(110) CaZnSn surface [F-43m, cubic], film thickness 9.3 Å by r2SCAN => mean NN distance 2.788 Å, film thickness (nucleus to nucleus) 8.739 Å, shortest nearest-neighbor distance 2.554 Å
(11-20) cadmium metastannate surface [R3c, rhombohedral], film thickness 5.5 Å by HISS+SOC => valence band maximum below the vacuum level 7.64 eV
LaNiO6At [P312, trigonal], H_i (q = 0) center, supercell of 27 atoms by r2SCAN => maximum atomic displacement in the host lattice 0.038 Å
Rb2LiIrH6 [P-3m1, trigonal] by HSEsol+SOC => calculated bandgap 4.30 eV
calcium silicon nitride [I-42d, tetragonal], Vac_Ca (q = 0) center, supercell of 64 atoms by HSE06 => calculated width of the largest electronic gap close to EF 4.684 eV, calculated ε(lowest unoccupied) − ε(highest occupied) 0.000 eV, net spin magnetisation per cell 2 Bohr magnetons, maximum atom-resolved spin moment 0.193 Bohr magnetons; vs experiment: undoped CaSiN2 (orthorhombic, Pbca): optical gap = 4.16 eV (approximate value, diffuse reflection spectrum)
(001) ZrTaSi surface [I4/mmm, tetragonal], film thickness 7.3 Å by HSE03 (remark: doubtful: the k-mesh, or the interpolation on it, may be too coarse) => vacuum work function 3.05 eV
(10-11) Pd4Ag surface [R-3m, rhombohedral], film thickness 9.5 Å by r2SCAN => DOS within ~0.2 eV of EF 1.599 states/eV per atom
DyCuOSe [P4/nmm, tetragonal] by HSE06 (remark: not the ground state) => maximum atom-resolved spin moment 4.932 Bohr magnetons
anti-bixbyite trimagnesium dinitride, Mo_Mg center, 1/24 substitution by r2SCAN => net spin magnetisation per cell 4 Bohr magnetons, maximum atom-resolved spin moment 1.723 Bohr magnetons
Mg3Ni2Ga [Fd-3m, cubic], C_i (q = 0) center, 24-atom cell, μi = μi(pure element) by HSE06 (remark: doubtful: it includes the strain energy of another functional's geometry) => energy of formation 2.53 eV
CsRb2Au3As2 [R-3m], Ag substituting for Au, 1 in 12 by PBEsol => energy of substitution 0.28 eV
(100) Mn2CrCGe surface [I4/mcm, tetragonal], film thickness 7.8 Å by vdW-DF => magnetization M 1.12 μB/atom
In3AsSb2 [P1] by PBEsol => DOS within ~0.4 eV of EF 0.415 states/eV per atom
RbVN2 [I-42d, tetragonal] by r2SCAN => formation energy from the elements -0.98 eV atom⁻¹
Cs2SrZn2S4 [C2/m] by PBEsol => calculated minimum direct energy gap 2.334 eV
Ca2Ir5B4 [Fmmm], neutral Ir vacancy (site 3 of 3), 44-atom cell, from the pure elements by OFR2 (remark: doubtful: it includes the strain energy of another functional's geometry) => energy of formation 3.01 eV
MgBeSn2P4 [I-4, tetragonal], Zn_Mg center, 1/4 substitution by r2SCAN => energy of substitution 0.45 eV
Sn2TiO4 [P4_2/mbc, tetragonal], As_Ti center, 1/4 substitution by LAK (remark: doubtful: the moment doesn't fit the electron count, so bands are partly filled on this k-mesh) => net spin magnetisation per cell 0.500 Bohr magnetons, maximum atom-resolved spin moment 0.331 Bohr magnetons
Ag2H2OFI [P2_1, monoclinic], Vac_Ag (q = 0) center (7-fold site), 28-atom cell, μi = μi(pure element) by r2SCAN => energy of formation 1.23 eV
germanium disulphide [Pc, monoclinic], Si_Ge center (site 5 of 6), 1/12 substitution by DD-r²SCANH => calculated width of the largest electronic gap close to EF 4.203 eV, calculated ε(lowest unoccupied) − ε(highest occupied) 4.203 eV; vs experiment: undoped GeS2 (phase not stated): band gap = 3.4 eV
Co2AlSi2 [P-3m1, trigonal], Fe_Co center, 1/18 substitution by PBEsol => energy of substitution 0.47 eV
CaO4Cl2, Vac_Cl (q = 0) center in a sheet, 28-atom cell, μi = μi(pure element) by SevenNet-0+D3(BJ) (machine-learned potential) => energy of formation 1.06 eV
cubic perovskite strontium metasilicate, Ir_Sr center, 1/8 substitution by PBEsol => net spin magnetisation per cell 3 Bohr magnetons, maximum atom-resolved spin moment 2.254 Bohr magnetons
Y2Sc3In3N8 [P-4m2, tetragonal], P_N center (next to 2 In, 2 Sc and 2 Y), 1/16 substitution by HSEsol => calculated width of the largest electronic gap close to EF 0.750 eV, calculated ε(lowest unoccupied) − ε(highest occupied) 0.750 eV